Simulation summary

crystal; space group; method; remark; mean Fermi velocity [10⁵ m/s]
PdS; P63/mmc; DFT (PBEsol); doubtful; 3.797